| compound | symmetry | method | density [g/cm³] | energy above competing phases [meV/atom] | cohesive energy [eV/atom] | states at Fermi level [per eV per atom] |
|---|---|---|---|---|---|---|
| KSc₉Mg₉B₃₀ | P31m | r2SCAN+rVV10 | 2.67 | 38 | 5.53 | 0.21 |